First-principles data

an N dangling bond (backed by three Ga) with added F near the interface of Si3N4 on the polar faces of Al0.25Ga0.75N, 1.0 Å into the Al0.25Ga0.75N from interface 2, the N face, (000-1), of Al0.25Ga0.75N against Si3N4
functional: TASK
remark: one site in one model; shallow levels aren't counted; a lower structure may be missing; the passivant doesn't stay bonded at the defect; the defect moves or rebonds away from this site; a nearby site is lower; a lower state of another sort isn't counted; its depth differs with its charge
stable charge with the Fermi level at the VBM of Al0.25Ga0.75N: 0.00 e
stable charge with the Fermi level at the CBM of Al0.25Ga0.75N: -2 e

N substituting for O near the SiO2/Al0.25Ga0.75N interfaces on both polar faces, within amorphous SiO2, 1.1 Å from interface 1 (Al0.25Ga0.75N (0001), metal face, against SiO2), site bound to 1 Al + 1 Si
functional: HSE06 hybrid DFT
remark: one site in one model; shallow levels aren't counted
stable charge with the Fermi level at the VBM of Al0.25Ga0.75N: 2 e
stable charge with the Fermi level at the CBM of Al0.25Ga0.75N: -1 e